First-principles data

Ti2ZnN MAX phase / DFT-r2SCAN / density of states N(E) averaged over approximately EF ± 0.4 eV: 0.494 states/eV per atom
PbSi3 in P-4m2, no. 115 / WC / density of states N(E) averaged over approximately EF ± 0.4 eV: 0.086 states/eV per atom
diiron silicide (Fe2Si) in P-3m1, no. 164 / DFT-PBEsol / density of states N(E) averaged over approximately EF ± 0.4 eV: 0.672 states/eV per atom / electron spin polarization in an energy window around EF: 22.74 % / largest atomic spin magnetic moment: 2.553 Bohr magnetons
CaNb23Au8 in I-4m2, no. 119 / OFR2 / density of states N(E) averaged over approximately EF ± 0.4 eV: 1.091 states/eV per atom
Pd2Zn3 in R-3m, Hg substituting for Zn (next to 6 Pd and 8 Zn), 1 in 21 / DFT-PBEsol (remark: doubtful) / density of states N(E) averaged over approximately EF ± 0.4 eV: 0.225 states/eV per atom
TiTaPt2Al4 in Pmm2, no. 25, v_Al^0 (site 2 of 4), 32-atom host supercell / DFT-r2SCAN / density of states N(E) averaged over approximately EF ± 0.4 eV: 0.628 states/eV per atom
L12 Ni3Ge, Sb_Ni, sublattice concentration 1/24 / DFT (LDA) (remark: doubtful: the average over energy may be far from the value at the Fermi level itself, and can even change the other way) / density of states N(E) averaged over approximately EF ± 0.4 eV: 0.640 states/eV per atom
Y3RhSi3 in P-1, no. 2 / DFT-HSE06 / density of states N(E) averaged over approximately EF ± 0.4 eV: 0.433 states/eV per atom
MAX-phase Ti2GaC, W_Ga, sublattice concentration 1/8 / HSEsol / density of states N(E) averaged over approximately EF ± 0.4 eV: 0.392 states/eV per atom
Sc3Rh in Pnma, no. 62, Ti_Sc (12-fold site), sublattice concentration 1/24 / DFT-PBEsol / density of states N(E) averaged over approximately EF ± 0.4 eV: 1.027 states/eV per atom
ordered Hf3.5Zr0.5FeNiAs2 in Cm, no. 8 / r2SCAN+rVV10 / density of states N(E) averaged over approximately EF ± 0.4 eV: 0.635 states/eV per atom / ΔE_mix vs. Pm Zr4FeNiAs2 and Pm Hf4FeNiAs2: 4.573 meV atom⁻¹
Ti3Pd in Pm-3n, Pt substituting for Pd, 1 in 8 / DFT-PBEsol / density of states N(E) averaged over approximately EF ± 0.4 eV: 1.301 states/eV per atom
MgFeCr3AlO8 in R3m, no. 160, F_O (next to 3 Cr and 1 Fe), sublattice concentration 1/16 / DFT-r2SCAN (remark: not the ground state; doubtful: the run may have ended in a false, metastable or unconverged electronic or spin state) / density of states N(E) averaged over approximately EF ± 0.4 eV: 0.248 states/eV per atom / electron spin polarization in an energy window around EF: -63.26 % / largest atomic spin magnetic moment: 3.211 Bohr magnetons
Y4AgSeS2 in P2/m, no. 10, Se_S^0 (site 1 of 2), 32-atom host supercell / DFT-PBEsol / density of states N(E) averaged over approximately EF ± 0.4 eV: 0.519 states/eV per atom
Fe13Ge3 in Pm-3m, no. 221 / DFT (LDA) / density of states N(E) averaged over approximately EF ± 0.4 eV: 1.022 states/eV per atom / electron spin polarization in an energy window around EF: -11.17 % / largest atomic spin magnetic moment: 2.395 Bohr magnetons
C15 ZrCo2 in Fd-3m, no. 227 / optB88-vdW / density of states N(E) averaged over approximately EF ± 0.4 eV: 1.261 states/eV per atom
TiHf2NbC4 in P2/m, no. 10 / HSE12s / density of states N(E) averaged over approximately EF ± 0.4 eV: 0.183 states/eV per atom
Zr2Ir2NiCuAl2 in P-4m2, no. 115, Ir_Al^0, 32-atom host supercell / DFT-HSE06 / density of states N(E) averaged over approximately EF ± 0.4 eV: 0.436 states/eV per atom
NiBi2O6 in P4_2/mnm, no. 136 / DFT-HSE06 / density of states N(E) averaged over approximately EF ± 0.4 eV: 0.085 states/eV per atom / electron spin polarization in an energy window around EF: 80.69 %
PdAu3 in Pmm2, neutral Au vacancy (site 3 of 3), 32-atom cell / DFT-r2SCAN / density of states N(E) averaged over approximately EF ± 0.4 eV: 0.357 states/eV per atom
RuIr2Cu2Al4 in C2 / HISS / density of states N(E) averaged over approximately EF ± 0.4 eV: 0.493 states/eV per atom
ZrTaIr2 in P4/mmm, no. 123, Co_Ir, sublattice concentration 1/16 / DFT-PBEsol / density of states N(E) averaged over approximately EF ± 0.4 eV: 0.751 states/eV per atom
La3Cu2BiO8 in P4mm / TASK (remark: doubtful: the average over energy may be far from the value at the Fermi level itself, and can even change the other way) / density of states N(E) averaged over approximately EF ± 0.4 eV: 0.155 states/eV per atom
Mo3VTe8 in Pmm2, Sb substituting for Te (site 2 of 4), 1 in 16 / rVV10 / density of states N(E) averaged over approximately EF ± 0.4 eV: 0.564 states/eV per atom / electron spin polarization in an energy window around EF: -7.29 % / net spin magnetic moment per cell: 1.094 Bohr magnetons / largest atomic spin magnetic moment: 0.588 Bohr magnetons